DFT results

[HISS] α-quartz SiO2, fluorine at the oxygen position adjacent to hafnium at the silicon position, μ_tot(q = 0) = 1 μB, μ_tot(q = -1) = 0 μB, q = -1 in a metastable atomic configuration (remark: it has rearranged away from the named sites; one charge is never the lowest (negative U); one vibration describes it poorly; such values missed their lab check): Huang-Rhys parameter for charge state 0, from the relaxed geometry of charge state -1 = 65, effective harmonic phonon energy of the q = 0 potential energy curve in the 0/-1 configuration coordinate diagram = 26 meV, Huang-Rhys parameter for charge state -1, from the relaxed geometry of charge state 0 = 70, effective harmonic phonon energy of the q = -1 potential energy curve in the 0/-1 configuration coordinate diagram = 27 meV, spectral width of the emission at T = 0 K (e⁻ capture, initial q = 0) = 0.68 eV, emission bandwidth at 0 K for hole capture by a center of charge -1 = 0.63 eV